Computed values

| Crystal | Case | Method | Remark | Result |
|---|---|---|---|---|
| CH3 adsorbed on a free monolayer of MoS2 | coverage 0.72 per nm², intact | r²SCAN+rVV10 | the gap nearly closes, so it's sensitive to the cell and method | Bader charge on the adsorbate (net, positive for electron loss) 0.17 e; adsorbate-induced shift of the vacuum level -0.53 eV; absolute value of the Hirshfeld magnetic moment on the adsorbate 0.00 μ_B |
| α-TiBr3 | - | rev-vdW-DF2 | has imaginary modes; open d shells are described poorly without a U | top of the phonon spectrum, neglecting LO/TO splitting 291 cm^-1; zero-point energy 0.023 eV per atom; S_vib at 298 K per mole of formula units 168.7 J/(mol K) |
| atomic H on Cp-precovered Ru(10-15) (2.4 Cp/nm²) | 1.69 nm² surface supercell | rev-vdW-DF2 | the search may have missed a lower arrangement of the layer | Bader charge on the adsorbate (net) -0.27 e; work function shift upon adsorption 0.03 eV; highest unscaled harmonic adsorbate frequency ω_max 1295 cm^-1 |
| Nb(110) with 4.9 Cl per nm² on its terrace | etch step *NbCl3 + *Cl → NbCl4(g) (the Nb is an adatom, and takes Cl from the terrace), 1.23 nm² cell | r²SCAN+rVV10 | not checked against measurements | reaction barrier 0.86 eV; reverse barrier from the adsorbed products 0.49 eV |
| gas-phase reaction IrCp(CO)(NH3) → IrCp(CO) + NH3 | - | r²SCAN-D4//PBE0-D3(BJ) | not checked against measurements; a ground state's spin is unsure | bond dissociation enthalpy at 298 K 136.1 kJ mol⁻¹ |
| free pair of neutral vanadium and rhenium atoms | collision: head-on, energy: CM frame, electronic state: lowest found | scalar-relativistic PBE0 | not checked against measurements; lacks spin-orbit coupling, which matters here | r_min at 1 eV 1.562 Å; r_min at 3 eV 1.506 Å; r_min at 10 eV 1.393 Å; r_min at 30 eV 1.242 Å; r_min at 100 eV 1.037 Å |
| amorphous Ta2O5 film surface with an areal OH density of 4.7/nm² | reaction O-H* + Ru(EtCp)2 → O-Ru(EtCp)* + EtCpH (Ru(EtCp)2 = bis(ethylcyclopentadienyl)ruthenium) at a full inhibitor layer of butanethiol (bound by BuSH + OH* → C4H9S* + H2O; 3.1 per nm²), less one molecule per cell,, 1.27 nm² periodic slab, gas held at 10 Pa | transition-state theory on HSE06-D3(BJ)//r²SCAN+rVV10 | not checked against measurements; no saddle was found; one patch of a glass that a learned potential made; the products lie above the transition state; the slab has a lower form; with estimated vibrations | log10 of the reaction probability per surface collision at 250 °C -8.8 |
| reactant complex of the gas-phase protolysis CuCl + CH3CH(CH3)OH → Cu(CH3CH(CH3)O) + HCl | S = 0 | ωB97X-D3(BJ) | - | r(H–Cl) for the bond made in the reaction 4.52 Å; hydrogen-chlorine bond order from Mayer analysis for the bond that the reaction forms 0.00 |
| amorphous InGaZnO4 with a low mass density of 5.24 g cm⁻³ | O atom (bonded to 1 In and 2 Ga; 3.15 Å from the defect) at interstitial H (charge -1; as a hydroxyl; nearest metals Ga at 2.4 Å, Zn at 2.5 Å, Zn at 2.5 Å, In at 2.6 Å and In at 3.1 Å) | r²SCAN | such values missed their lab check; a learned potential made the glass; metals trap two of the electrons, and in HSE06 such forms are almost never as stable as charge +1; includes a lasting rearrangement of the glass | ¹⁷O quadrupolar coupling constant C_Q 4.31 MHz; quadrupole asymmetry parameter η 0.55 |
| α-AlF3 (01-12) surface with one additional AlF3 unit on it | ligand transfer F* + SiCl4 → Cl* + SiFCl3, which hands Cl to the added Al atom (originally bonded to 5 F; already with 1 Cl in place of as many F), surface unit cell of 1.92 nm² | transition-state theory on ωB97M-V//r²SCAN+rVV10 | r2SCAN+rVV10 missed its lab check on barriers; a lower path may exist; the barrier may be largely the molecule's release from another site | log10 of the reaction rate per free site (s⁻¹) from the gas at 1 Torr and 150 °C -5.4; log10 of the reaction rate per free site (s⁻¹) from the gas at 1 Torr and 250 °C -4.0; log10 of the reaction rate per free site (s⁻¹) from the gas at 1 Torr and 350 °C -3.1; log10 of the kinetic constant in s⁻¹ for the adsorbed molecule passing over the barrier at 150 °C -0.9; log10 of the kinetic constant in s⁻¹ for the adsorbed molecule passing over the barrier at 250 °C 1.7; log10 of the kinetic constant in s⁻¹ for the adsorbed molecule passing over the barrier at 350 °C 3.5 |
| gaseous IrH(PF3)4⁺ | doublet, cation of: hydridotetrakis(trifluorophosphine)iridium | ωB97X-D3(BJ) | - | interatomic distance d(Ir-H) 1.626 Å; shortest center-to-ligand Ir-P distance 2.229 Å; maximum centre-to-ligand Ir–P distance 2.289 Å; θ_min(H–Ir–P) 81 deg; largest H–Ir–P bond angle 174 deg; smallest P–Ir–P valence angle 97 deg |
| amorphous Ga-Zn oxide (Ga:Zn = 5:1) | Ga atom (bonded to 4 O at 1.77 to 1.88 Å) (the higher in coupling of 2 such), defect-free, quenched sample 2 | r²SCAN | such values missed their lab check; a learned potential made the glass | C_Q(⁷¹Ga) -20.5 MHz; quadrupole asymmetry parameter η 0.76 |
| free pair of neutral niobium and thallium atoms | collision: head-on, energy: CM frame, electronic state: lowest found | scalar-relativistic r²SCAN | not checked against measurements | r_min at 300 eV 0.986 Å; r_min at 1000 eV 0.740 Å; r_min at 3000 eV 0.538 Å |
| the gas-phase ligand exchange Ga(CH3)3 + SiH2Cl2 → GaH(CH3)2 + SiHCl2CH3 | - | transition-state theory with Eckart tunneling on ωB97M-V//ωB97X-D3(BJ) | not checked against measurements | log10 rate constant (cm3 molecule-1 s-1, 100 °C, high-P limit) -27.9; log10 rate constant (cm3 molecule-1 s-1, 200 °C, high-P limit) -25.2; log10 rate constant (cm3 molecule-1 s-1, 300 °C, high-P limit) -23.4; log10 rate constant (cm3 molecule-1 s-1, 400 °C, high-P limit) -22.1 |
| free pair of neutral silver and antimony atoms | lowest unrestricted SCF solution located | scalar-relativistic PBE0 | unlike r2SCAN's | 2M_S at R = 0.5 Å 2 |
| otherwise H-terminated Si(001)-(2×1) | reaction PH3(g) → PH2* + H* (dissociative adsorption) at the two atoms of one dimer (bare Ge and bare Ge), surface cell area 2.36 nm² | HSE06-D3(BJ)//r²SCAN+rVV10 | r2SCAN+rVV10 missed its lab check on barriers | transition-state energy relative to the adsorbed state 0.84 eV; ETS relative to separated reactants -0.26 eV; reverse barrier 1.65 eV |